Simulation summary

NbPd2 (Immm) by DFT (r2SCAN) → lattice parameter a 2.829 Å, b lattice parameter 3.925 Å, unit-cell parameter c 8.417 Å
MnAg3Se4 (I-42m) by hybrid DFT (HSE06) → largest local spin magnetic moment μ_spin 3.879 μB
BaYCo4P4 (P4/mmm) by PET-OMat-S (machine-learned potential) → bulk modulus 98 GPa
CuPd6AuSn4 (P-3m1) by HSEsol → near-Fermi-level density of states (DOS, window half-width ≈ 0.4 eV) 0.261 states/eV per atom
La2Pt4InSi3 (P-4m2), neutral Pt-site vacancy (site 2 of 3), supercell of 30 atoms by hybrid DFT (HSE06) → near-Fermi-level density of states (DOS, window half-width ≈ 0.4 eV) 0.389 states/eV per atom
Hf2PtS3Se3, neutral S-site vacancy (site 1 of 3) in a sheet, supercell of 27 atoms by hybrid DFT (HSE06) → thickness excluding van der Waals radii 3.362 Å, average nearest-neighbor outward relaxation at the defect site 0.139 Å, largest atomic shift in the host crystal 0.272 Å
Ta2RuPt (I4/mmm), Co substituting for Ru, substitution level 1/8 by DFT (r2SCAN) → lattice parameter a 4.052 Å, unit-cell parameter c 7.710 Å, doped-site bond distance d_avg, averaged over the 12 nearest neighbours 2.794 Å, ΔV_atom/V_atom -0.654 %
Co2Ni3Al2 (C2/m) by DFT (PBEsol) → E_f -0.34 eV per atom
Pt3AgCu2Al2 (Pmmm), neutral Al vacancy, 32-atom cell, from the pure elements by MACE-MPA-0 (machine-learned potential) → formation energy E_f 2.16 eV
Bi4Te4SeS (P2/m) by vdW-DF3-opt2 → V/N 32.0 Å³ per atom
Sc6SnSe5 (C2/m), Al substituting for Sc (site 1 of 2), substitution level 1/24 by DFT (r2SCAN) → near-Fermi-level density of states (DOS, window half-width ≈ 0.4 eV) 0.503 states/eV per atom
(001)-oriented LuVO3 perovskite surface, 7.7 Å thick film by hybrid DFT (HSE06) (remark: doubtful) → theoretical bandgap 2.29 eV
GeSi8C (Cm) by MACE-MPA-0 (machine-learned potential) → E_f 0.15 eV per atom
PbClI (P3m1), sheet, 1 layer by hybrid DFT (HSE06) → theoretical bandgap 3.79 eV
(010)-oriented TiPt2 surface (Immm), 9.4 Å thick film by DFT (PBEsol) → near-Fermi-level density of states (DOS, window half-width ≈ 0.2 eV) 0.972 states/eV per atom
YPt6B2 (P6/mmm), neutral B-site vacancy, 54 atoms per supercell, pure elements as reference by DFT (r2SCAN) → formation energy E_f 1.44 eV